We ran ωB97X-D3(BJ) on gaseous TeMe(vinyl)⁺ (doublet, cation of: methyl(vinyl)tellurium) and found that its shortest Te-C distance (center to ligand) is 2.037 Å, its longest Te-C distance (center to ligand) is 2.103 Å and its C-Te-C angle is 97 degrees.